## ordered Rb0.5K0.5Cl3 [No. 10]
r2SCAN+rVV10 results
hole mass (at 26° from [101]): 2.3 m_e
hole mass (along [10−1]): 6.4 m_e
hole mass (along b): 7.7 m_e

## GaRhSe3 [P21/m]
r2SCAN+rVV10 results
hole mass (at 2° from [101]): 0.70 m_e
hole mass (along b): 1.2 m_e
hole mass (at 25° from a): 3.3 m_e

## BrHOSr [No. 12]
DFT-r2SCAN results
hole mass (along b): 1.4 m_e
hole mass (at 5° from a): 2.9 m_e
hole mass (at 5° from the normal to the ab plane): 10 m_e

## Na3Cr2PuS6 [C2/m]
DFT-r2SCAN results
hole mass (at 12° from a): 2.0 m_e
hole mass (at 12° from the normal to the ab plane): 5.0 m_e
hole mass (along b): 16 m_e

## KTlPuCl6 [P-31c]
r2SCAN+rVV10 results
hole mass (in the ab plane): 14 m_e
hole mass (along c): 10 m_e

## CdBeTe2 [P-4m2]
r2SCAN+rVV10 results
hole mass (in the ab plane): 0.40 m_e
hole mass (along c): 0.54 m_e

## Cu2O7PV [No. 8]
DFT-r2SCAN results
hole mass (at 7° from a): 3.0 m_e
hole mass (at 7° from the normal to the ab plane): 9.8 m_e
hole mass (along b): 26 m_e

## AsBaO3 [No. 1]
DFT-r2SCAN results
hole mass (at 7° from b): 1.5 m_e
hole mass (at 8° from a): 22 m_e

## Ga2V4O9 [C2/c]
r2SCAN+U results
hole mass (along b): 4.8 m_e
hole mass (along c): 50 m_e

## Tl2UCl6 [P21/c]
r2SCAN+U results
hole mass (at 4° from the normal to the ab plane): 18 m_e
hole mass (along b): 25 m_e
hole mass (at 4° from a): 45 m_e

## BaCdP [C2/m]
r2SCAN+rVV10 results
hole mass (at 5° from the normal to the bc plane): 1.0 m_e
hole mass (along b): 1.5 m_e
hole mass (at 5° from c): 2.8 m_e

## Ca2AsN3 [Cmce]
DFT-r2SCAN results
hole mass (along a): 0.53 m_e
hole mass (along c): 0.75 m_e

## C15H13IN2OS [No. 2]
r2SCAN+rVV10 results
hole mass (at 9° from the normal to the ac plane): 4.1 m_e
hole mass (at 15° from a): 7.3 m_e
hole mass (at 14° from c): 22 m_e

## β-GaSe [No. 194]
r2SCAN+rVV10 results
hole mass (in the ab plane): 1.6 m_e
hole mass (along c): 0.15 m_e
observed: hole mass 0.8 m_e (hexagonal, in the basal plane), hole mass 0.2 m_e (hexagonal, along c)

## cesium potassium cadmium fluoride (CsKCdF4) [No. 107]
DFT-r2SCAN results
hole mass (in the ab plane): 2.0 m_e

## ClCu2H3O3 [No. 62]
DFT-r2SCAN results
hole mass (along b): 5.2 m_e
hole mass (along c): 5.3 m_e
hole mass (along a): 34 m_e